We ran TASK on r2SCAN geometries on Si (Fd-3m) with Al on 0.463% of the Si sites (2.3×10²⁰ cm⁻³) (periodic array of neutral dopants, at the undoped r2SCAN lattice, no spin-orbit coupling) (remark: the same calculation in HSE06 missed its lab check) and found that its m_opt (pristine host, rigid-band model, equal hole density) is 0.305 m0 and its rigid-band unscreened plasma energy of the pristine host at equal hole density is 1.02 eV.
When amorphous InGaZnO₄ (quenching rate = 3 K/ps) containing one interstitial O₂ molecule (at a site beside a void where it rests at charge 0 as a triplet O2 molecule, with O bonded to Zn at 2.25 Å, and O bonded to In at 2.52 Å, Fermi level at the conduction band minimum, against O2 gas) is calculated with r2SCAN meta-GGA (remark: a learned potential made the glass; not checked against measurements, and a related check on crystals missed; without dispersion; one site in one model), the E_f (q = 0) is 0.85 eV, the E_f (q = -1) is 0.15 eV and the E_f (q = -2) is -0.10 eV.
We ran r2SCAN+rVV10 on the band of the antisymmetric Si-C stretch of CH3 bonded to Si (mixed with the rock of CH3 bonded to Si; one mode per cell) at the reacting site after the step SiMe3(NMe2) → SiMe3* + NMe2* on bare AlN(10-10) (0.9 nm² cell) (remark: the product may have lower forms) and found that its mean bond length ⟨r⟩ of the stretching bonds is 1.867 angstrom, its bond-parallel Cartesian force constant k_∥ between the two bonded atoms is 14.6 eV/Å² and its relative weight of the specified vibration in the band is 48 %.
When Cp-covered Al/Rh-terminated RhAl(110) (1.01 nm² cell) is calculated with optB88-vdW//rev-vdW-DF2 (remark: not checked against measurements; at best metastable in rev-vdW-DF2; a forced packing, past saturation; lies above a mixture of thinner and denser layers in rev-vdW-DF2), the integral formation energy per adsorbate at 4.9 nm⁻², CH₄(g)/H₂(g) references is 5.95 eV.
When a Zn atom (bonded to 5 O; to 4 O without the defect; 3.78 Å from the defect) at interstitial H (charge -1; as a hydroxyl; nearest metals Ga at 2.4 Å, Zn at 2.5 Å, Zn at 2.5 Å, Ga at 2.8 Å and In at 3.0 Å) in amorphous oxide with a metal composition of In:Ga:Zn = 1:4:1 is calculated with r2SCAN meta-GGA (remark: such values missed their lab check; a learned potential made the glass; it may ionize in a larger cell; metals trap two of the electrons, and in HSE06 such forms are almost never as stable as charge +1), the nuclear quadrupole coupling constant C_Q of ⁶⁷Zn is -17.6 MHz and the η (EFG) is 0.38.
We ran rev-vdW-DF2//r2SCAN+rVV10 on the etch step (*Ge)2(*GeF)SiF + HF(g) → (*Ge)(*GeF)SiF2 + *GeH (HF breaking the Si-Ge back bond) on Si0.5Ge0.5(100)-(2×1), with one F on each dimer atom (at the Si that starts bonded to F at 1.59, Ge at 2.38, Ge at 2.38 and Ge at 2.46 Å, whose 2.38 Å bond breaks, 1.22 nm² cell) (remark: not checked against measurements; one random arrangement of the alloy) and found that its adsorption energy of the pre-reaction complex (negative if exothermic) is -0.51 eV and its product energy minus the sum of the isolated reactant energies is -0.65 eV.
When a Zn atom (bonded to 4 O; 2.67 Å from the defect) at an O vacancy holding one H (charge +1; as H on metal; the missing O was bonded to 1 In and 2 Zn; nearest metals In at 1.8 Å, Zn at 2.1 Å, Zn at 2.7 Å, In at 3.6 Å and In at 3.6 Å) in a-In-Zn-O (cation ratio In:Zn = 5:1) is calculated with r2SCAN meta-GGA (remark: such values missed their lab check; a learned potential made the glass), the nuclear quadrupole coupling constant C_Q of ⁶⁷Zn is -25.2 MHz and the η (EFG) is 0.81.
When the etch step (*O)SiF3 + COF2(g) → *OCOF + SiF4(g) (COF2 breaking the last Si-O back bond; once the site has reacted with 2 HF) on α-cristobalite SiO2(101) with 4.9 single silanols per nm² (1.63 nm² cell) is calculated with rev-vdW-DF2//r2SCAN+rVV10 (remark: r2SCAN+rVV10 missed its lab check on barriers), the energy barrier from the adsorbed reactants to the transition state is 2.29 eV, the barrier height relative to the separated reactants is 1.98 eV, the reverse activation barrier with respect to the adsorbed final state is 2.46 eV and the overall energy barrier (largest increase from any state to a subsequent one, including desorption) is 2.29 eV.
We ran LAK on r2SCAN geometries on the O atom (of those within 4 Å) whose 1s level changes most at an O vacancy holding one H (charge +1) in amorphous In-Ga-Zn oxide (In:Ga:Zn = 2:1:2) (remark: such values missed their lab check; a learned potential made the glass; some sites include a lasting rearrangement of the glass) and found that its mean magnitude of the ¹⁷O quadrupolar coupling constant C_Q over 12 sites is 2.93 MHz, its minimum absolute nuclear quadrupole coupling constant C_Q of oxygen-17 among 12 sites is 1.47 MHz, its ¹⁷O NMR quadrupolar coupling magnitude abs(C_Q), highest of 12 sites is 5.45 MHz and its 1σ spread in the magnitude of C_Q(¹⁷O) across 12 sites is 1.18 MHz.
When the reaction In(OCH3)* + CH3OH(g) → In(OCH3)2* + H* (on O) at a top In atom (originally bonded to 5 O) on In₂O₃ (bixbyite), (111) surface, no adsorbates (1.78 nm² cell) is calculated with rev-vdW-DF2//r2SCAN+rVV10 (remark: not checked against measurements; a state may be metastable), the reaction energy of ligand uptake is -1.57 eV.
We ran r2SCAN-D4//ωB97X-D3(BJ) on the vapor-phase conversion of Ta(CH₃O)₅ and AlH₃ into TaH(CH₃O)₄ and AlH₂(CH₃O) by exchange of ligands (remark: not checked against measurements) and found that its enthalpy change of the reaction at 298 K is -7.5 kJ mol⁻¹.
We ran r2SCAN on HSE06 geometries on an oxygen–strontium divacancy (VO–VSr) in tetragonal SrTiO₃ (charge +1, spin 1/2, on the O site with 4 Sr and 2 Ti at a mean 2.49 Å, about C1 symmetry, nucleus: O with 2 Ti at 1.93 to 2.30 Å and 3 Sr at 2.58 to 2.94 Å, with the most spin, mean of 2 alike) (remark: this charge is never the stable one; some of the distortion may be the host's own) and found that its e²qQ/h for ¹⁷O is -6.58 MHz and its net unpaired spin inside the atomic Voronoi polyhedron is 0.443 electrons.
When a surface Ru atom (bonded to 6 Al and 4 Ru, and to 3 C and Ru of the adsorbate; 0.4 Å above the adsorbate-free surface's top heavy atom) beside intact adsorbed Ru(EtCp)2 on clean RuAl(110) surface (coverage 1.00 per nm²) is calculated with PBEsol ΔSCF on r2SCAN+rVV10 geometries (remark: its lab check passed, but had no case like this; partly dissociated, with a bond stretched by over 18%; at best metastable, as a reacted form is lower), the Ru 3d5/2 CLS relative to the substrate component is 0.76 eV.
We ran RPBE ΔSCF on r2SCAN+rVV10 geometries on a Si atom (in C6H18N3Si; bonded to 3 N, and to O of the surface) of reacted SiH(NMe2)3 (split into C6H18N3Si (on O) and H (on Ru)) on Ru(0001), with a quarter layer of O in hcp hollows (2×2) (coverage 0.99 per nm²) (remark: not checked against measurements; other products may be lower) and found that its core-level Si 2p3/2 binding-energy shift (relative to Si bonded to H and 3 N in gaseous SiH(NMe2)3, after adding the adsorbate-free surface's work function) is 0.63 eV.
When the first transition state in the aqueous cleavage of the Si-O bond of SiF3-OSiH3 (a cluster model of SiO2) by two HF (3 further explicit waters, etchant at 1 mol/L, its parts already together, associative path; at this point: Si-F forms and H transfer) is calculated with ωB97M-V/SMD//B3LYP-D4, the Wiberg bond index of the Si–O bond to the leaving group is 0.80, the IAO atomic charge at the Si centre is 2.12 e, the IAO partial charge of the leaving oxygen atom is -1.02 e and the Wiberg index for the partially formed Si-F bond is 0.08.
We ran PBEsol on r2SCAN geometries on indium incorporated on the copper sublattice (InCu) in CuAl₂ [I4/mcm] (remark: not checked against measurements) and found that its E_sol(In), μ_In = E_bulk(In), μ_Cu = E_bulk(Cu) is 1.90 eV.
We ran B2GP-PLYP-D3(BJ)//ωB97X-D3(BJ) on the gas-phase reaction e + GeCl₃(OSiH₃) → GeCl₂(OSiH₃) + Cl⁺ + 2e (remark: not checked against measurements) and found that its 0 K thermochemical threshold energy is 16.75 eV.
When the reaction O-H* + SiMe3(OMe) → O-SiMe3* + MeOH (SiMe3(OMe) = methoxytrimethylsilane) on amorphous HfO2 with 6.7 OH per nm² (1.19 nm² cell, gas at 10 Pa) is calculated with transition-state theory on HSE06-D3(BJ)//r2SCAN+rVV10 (remark: r2SCAN+rVV10 missed its lab check on sticking probabilities; one patch of a glass that a learned potential made), the Arrhenius activation energy of the reaction from the adsorbed state at 250 °C is 1.11 eV, the lg(k/s⁻¹) for the reaction starting from the adsorbed state, 250 °C is 1.0, the base-10 logarithm of the reverse rate coefficient in s⁻¹ at 250 °C is 3.4 and the log10 γ (γ = reaction probability per collision) at 250 °C is -5.5.
When a parallel bilayer of SnS2 on H-MoTe2 in AbA AbC stacking (sites lettered from the bottom, anions in capitals, strained to a common lattice) is calculated with optB86b-vdW (remark: not checked against measurements; rough, as the gap is nearly or fully closed), the out-of-plane potential difference (top minus bottom, in vacuum) is -200.8 mV.
When F_O in amorphous In-Ga-Zn-O (In:Ga:Zn = 5:1:6) (at an O site originally bonded to Zn at 2.02 Å, In at 2.14 Å, Zn at 2.24 Å, In at 2.36 Å, Fermi level at the conduction band minimum, against ½F2 and ½O2) is calculated with HISS (remark: a learned potential made the glass; not checked against measurements; one site in one model; the ion has left its site, so it's more like an interstitial near a neutral vacancy), the E_f (q = -1) is -0.15 eV.
We ran HSE06 (partly with r2SCAN force constants) + T-matrix and Boltzmann transport on oxygen incorporated on the nitrogen sublattice (ON) in β-Si₃N₄ [P6₃/m] (2c (on the threefold axis) N site, charge +1, no free-carrier scattering, 1e20 defects/cm³) (remark: the same calculation in r2SCAN missed its lab check on dopants that give free carriers; the defect's scattering is probably a little low; this method makes the pure crystal's conductivity far too high) and found that its κ_lat perpendicular to c at 300 K is 130 W m⁻¹ K⁻¹ and its lattice thermal conductivity along the c axis at 300 K is 299 W m⁻¹ K⁻¹.
When an O atom (bonded to 2 In; 3.77 Å from the defect) at an O vacancy holding one H (charge -1; as H on metal; the missing O was bonded to 3 In; nearest metals In at 1.6 Å, In at 2.1 Å, Ga at 3.1 Å, In at 3.5 Å and In at 3.6 Å) in a-In-Ga-O (cation ratio In:Ga = 1:1) is calculated with HSE06 on r2SCAN geometries (remark: such values missed their lab check; a learned potential made the glass; it may ionize in a larger cell; metals trap two of the electrons, and in HSE06 such forms are almost never as stable as charge +1), the NQCC C_Q for ¹⁷O is 5.91 MHz.
When the reaction C4H12NOSi* + H2O → C4H13NOSi + OH* at a full inhibitor layer of bis(dimethylamino)dimethylsilane (bound by SiMe2(NMe2)2 + H* → SiC4H12N* + C2H7N; 3.1 per nm²) on amorphous Ta2O5 with 4.7 OH per nm² (1.27 nm² cell) is calculated with r2SCAN+rVV10 (remark: this method missed its lab check on layers' densities and losses; a lower path may exist; one patch of a glass that a learned potential made; the products lie above the transition state; the slab has a lower form), the E_a from the adsorbed state is 0.79 eV and the TS energy relative to separated reactants is 0.03 eV.
When the gas-phase dissociative ionization e⁻ + TiCl2(OtBu) → TiCl(OtBu)⁺ + Cl + 2 e⁻ is calculated with PBE0-D3(BJ)//ωB97X-D3(BJ) (remark: not checked against measurements), the 0 K thermochemical threshold energy is 11.63 eV.